Calculated properties

## orthorhombic Ga$_3$Ge$_2$Y$_3$ [Cmcm]
r²SCAN results
mean imaginary dielectric constant ε₂ due to interband transitions at wavelengths of 800 to 2500 nm: 31